DFT results

We ran DFT (r2SCAN) on PdCa₃ in Pnma, No. 62 and found that its V/N is 31 Å^3/atom.

We ran r2SCAN+rVV10 on Cd_Cu (next to 8 In and 2 Ni) in In₈Cu₂AgNi in C222, No. 21 (site fraction 1/6) and found that its substitution energy is 0.5 eV.

When La2Pt3NiIn2 in P3m1 is calculated with PET-OMat-S (machine-learned potential), the elastic tensor component C44 is 30.74 GPa, the Poisson's ratio (Voigt–Reuss–Hill average) is 0.351, the polycrystalline longitudinal elastic wave velocity vl is 3.372 km s⁻¹, the vt (polycrystal) is 1.615 km s⁻¹ and the elastic Debye temperature θD is 193.4 K.

When the (101) surface of NbPd in P4/mmm (6.9 Å film) is calculated with PET-MAD-S 1.6 (machine-learned potential), the surface energy per unit area is 2.2 J m-2.

We ran MACE-MPA-0 (machine-learned potential) on CoFe₃Ti₁₂ in C2/m, No. 12 and found that its ΔHf is -0.2 eV atom⁻¹.

We ran r2SCAN+D3(BJ) on a 2D form of Sn₂ZrHf₂S₁₀ in Cm, No. 8 (2-layer slab) and found that its energy of cleavage is 0.3 J m-2.

When a (110)-oriented slab of CuAgLa₂ (roughly 8 Å in thickness, outermost Ag sites occupied by Li) is calculated with hybrid DFT (HSE06), the calculated electronic band gap is 0.0 eV.

When CuCo₂Ru in P4/mmm, No. 123 is calculated with DFT (r2SCAN), the lattice parameter a is 3.622 angstrom and the lattice constant c is 3.698 angstrom.

When Cu₄Pt₅ in I4/mmm, No. 139 is calculated with DFT (r2SCAN), the V/N is 14 Å^3/atom.

When TaYO₄(110) in I4₁md, No. 109 (film 9.8 angstroms in thickness) is calculated with DFT-LDA (remark: doubtful: it includes the strain energy of another functional's geometry), the surface energy per unit area is 1.1 J m-2.

When NiMo₄Ta₅(110) in P4/mmm, No. 123 (film 9.0 angstroms in thickness) is calculated with HSE12s (remark: doubtful: it includes the strain energy of another functional's geometry), the surface energy per unit area is 2.9 J m-2.

When a neutral Ni-on-Ga antisite in LaNi3GaB in P-31m (36-atom cell) is calculated with HSE12s, the electronic density of states near the Fermi level (within about 0.4 eV) is 0.445 states/eV per atom.